Simulation summary

- a-SiO<sub>2</sub> with an OH site density of 4.1 sites/nm², reaction O-H* + Hf(NMe2)4 → O-Hf(NMe2)3* + HNMe2 (Hf(NMe2)4 = tetrakis(dimethylamido)hafnium) at a full inhibitor layer of acetic acid (bound by AcOH + OH* → C2H3O2* + H2O; 3.4 per nm²), less one molecule per cell,, 1.45 nm² cell: HSE06-D3(BJ)//r²SCAN+rVV10 (remark: not checked against measurements; from a constrained structure, not a true saddle; one patch of a glass that a learned potential made; the slab has a lower form) TS energy relative to separated reactants -0.81 eV, barrier height measured from the adsorbed state 0.08 eV